Mn(MeCp)(CO)3 adsorbed on α-cristobalite SiO2(101) with 4.9 single silanols per nm², coverage 0.61 per nm², intact by r²SCAN+rVV10 (remark: this method missed its lab check) → adsorption energy (negative if bound) -0.75 eV